Bi$_4$SrTi$_3$ (#69) / r2SCAN+rVV10 / elastic constant (C11): 129 GPa / elastic constant (C12): 29.3 GPa / elastic constant (C13): 28.0 GPa / elastic constant (C22): 128 GPa / elastic constant (C23): 37.0 GPa / elastic constant (C33): 98.2 GPa
FTl (#129) / r2SCAN+rVV10 / elastic constant (C11): 44.8 GPa / elastic constant (C12): 24.0 GPa / elastic constant (C13): 14.0 GPa / elastic constant (C33): 33.4 GPa / elastic constant (C44): 9.4 GPa / elastic constant (C66): 21.8 GPa
AlCa$_2$O$_5$V (#8) / r2SCAN+U / elastic constant (C44): 69.3 GPa / elastic constant (C55): 86.9 GPa / elastic constant (C66): 70.2 GPa / elastic constant (C15): 4.3 GPa / elastic constant (C25): 17.1 GPa / elastic constant (C35): 2.8 GPa
Ba5LaTe6 (C2/m) / r2SCAN+rVV10 / elastic constant (C46): 13.6 GPa
Mg$_4$NiO$_5$ (#12) / r2SCAN+U / elastic constant (C11): 362 GPa / elastic constant (C12): 75.1 GPa / elastic constant (C13): 87.0 GPa / elastic constant (C22): 357 GPa / elastic constant (C23): 94.3 GPa / elastic constant (C33): 343 GPa
Li2SeO3 (P-1) / r2SCAN+rVV10 / elastic constant (C44): 20.4 GPa / elastic constant (C55): 17.6 GPa / elastic constant (C66): 39.3 GPa / elastic constant (C14): 5.0 GPa / elastic constant (C15): 1.4 GPa / elastic constant (C16): -0.4 GPa
AgBi$_2$FO$_3$ (#11) / r2SCAN+rVV10 / elastic constant (C46): -4.6 GPa
CrNb$_2$Se$_6$ (#2) / r2SCAN+rVV10 / elastic constant (C44): 26.7 GPa / elastic constant (C55): 32.3 GPa / elastic constant (C66): 17.5 GPa / elastic constant (C14): 2.7 GPa / elastic constant (C15): 0.6 GPa / elastic constant (C16): 0.4 GPa